DFT-r2SCAN run on Ta4MnCo (I422) finished: Curie temperature = 286 K
DFT-r2SCAN run on Cu2Ba2O5 (Pbam) finished: Curie temperature = 16 K, spin wave stiffness = 139 meV Å², exchange stiffness = 0.14 pJ/m
DFT-r2SCAN run on CrGaCoO4 (P4_122) finished: Curie temperature = 90 K, mean field temperature = 141 K, Curie Weiss temperature = -217 K, magnon bandwidth = 27 meV
DFT-r2SCAN run on Mn2AgBr6 (P-31m) finished: Curie temperature = 200 K, mean field temperature = 215 K, Curie Weiss temperature = 215 K, magnon bandwidth = 32 meV, spin wave stiffness = 303 meV Å², exchange stiffness = 4.7 pJ/m
DFT-r2SCAN run on Hf4CrZn3 (P4/mmm) finished: Curie temperature = 346 K, mean field temperature = 609 K, Curie Weiss temperature = 609 K, magnon bandwidth = 433 meV
DFT-r2SCAN run on MnCr2V (I4/mmm) (remark: may be wrong, to judge by measurements) finished: Curie temperature = 3140 K, mean field temperature = 4200 K, Curie Weiss temperature = -6730 K, magnon bandwidth = 968 meV
DFT-r2SCAN run on Cs2TlF6 (Fm-3m) finished: Curie temperature = 53 K, Curie Weiss temperature = 238 K, spin wave stiffness = 270 meV Å², exchange stiffness = 0.56 pJ/m
DFT-r2SCAN run on GaV4AsN2 (P-6m2) finished: Curie temperature = 149 K
DFT-r2SCAN run on Sc6BBi2 (Fm-3m) finished: Curie temperature = 414 K
DFT-r2SCAN run on Ba3Fe2RhO9 (P63mc) finished: Curie temperature = 336 K, mean field temperature = 678 K, Curie Weiss temperature = -732 K, magnon bandwidth = 93 meV, spin wave stiffness = 451 meV Å², exchange stiffness = 2.7 pJ/m
DFT-r2SCAN run on VTa3Sr4O12 (Im-3m) finished: Curie temperature = 327 K, mean field temperature = 408 K, Curie Weiss temperature = 408 K
DFT-r2SCAN run on Rh6NiW (C2/m) finished: Curie temperature = 65 K, mean field temperature = 79 K, Curie Weiss temperature = 79 K, magnon bandwidth = 76 meV, spin wave stiffness = 316 meV Å², exchange stiffness = 0.92 pJ/m
r2SCAN+U run on CdRuEuH6 (F-43m) finished: Curie temperature = 11 K, mean field temperature = 14 K, Curie Weiss temperature = 14 K, magnon bandwidth = 1.5 meV, spin wave stiffness = 4.4 meV Å²
DFT-r2SCAN run on TiRhSr2O6 (Fm-3m) finished: Curie temperature = 209 K, mean field temperature = 309 K, Curie Weiss temperature = 309 K, magnon bandwidth = 225 meV
DFT-r2SCAN run on Zr2CrZn (P4/mmm) finished: Curie temperature = 407 K, mean field temperature = 652 K, Curie Weiss temperature = 652 K, magnon bandwidth = 365 meV
DFT-r2SCAN run on Ba2CaReO6 (Fm-3m) finished: Curie temperature = 170 K, mean field temperature = 273 K, Curie Weiss temperature = 273 K, magnon bandwidth = 214 meV
DFT-r2SCAN run on Ti5SiB2 (I4/mcm) finished: Curie temperature = 282 K, mean field temperature = 448 K, Curie Weiss temperature = 401 K, spin wave stiffness = 265 meV Å², exchange stiffness = 4.1 pJ/m
DFT-r2SCAN run on VCuRb2Br6 (P-3m1) finished: Curie temperature = 20 K, mean field temperature = 28 K, Curie Weiss temperature = 28 K
DFT-r2SCAN run on anti-Th3P4-type Bi3La4 finished: Curie temperature = 238 K, mean field temperature = 429 K, Curie Weiss temperature = 429 K, magnon bandwidth = 604 meV
DFT-r2SCAN run on AlCr5Se8 (F-43m) finished: Curie temperature = 505 K, mean field temperature = 706 K, Curie Weiss temperature = 682 K, magnon bandwidth = 192 meV, spin wave stiffness = 244 meV Å², exchange stiffness = 5.6 pJ/m
DFT-r2SCAN run on IrInSc2O8 (Cmmm) finished: Curie temperature = 78 K
DFT-r2SCAN run on Sc5Co2Cu (I4/mcm) finished: Curie temperature = 52 K, mean field temperature = 67 K, Curie Weiss temperature = 67 K, magnon bandwidth = 110 meV
DFT-r2SCAN run on SnTi4Te8 (R-3m) finished: Curie temperature = 169 K
DFT-r2SCAN run on HfRhSr2O6 (Fm-3m) finished: Curie temperature = 227 K, mean field temperature = 314 K, Curie Weiss temperature = 314 K, spin wave stiffness = 528 meV Å², exchange stiffness = 1.6 pJ/m